| crystal | space group | theory | remark | result |
|---|---|---|---|---|
| Nd4O22Si4V5 | P-1 | r²SCAN+U | has imaginary modes | wavenumber of the most imaginary phonon mode -23 cm-1; highest lattice vibrational frequency 1181 cm-1; highest longitudinal-optic mode frequency at the Brillouin zone centre 1181 cm-1 |
| CoFeMn6 | P4/mmm | r2SCAN meta-GGA | without LO-TO splitting | top zone-centre optical mode 290 cm-1 |
| Ba2Lu2O5 | P4/mmm | r2SCAN meta-GGA | - | V/N 17 Å³ per atom |
| B2CNi2Y | I4/mmm | r2SCAN meta-GGA | - | Tc using a Morel–Anderson pseudopotential μ* of 0.10 11 K; Tc using a Morel–Anderson pseudopotential μ* of 0.16 6.3 K |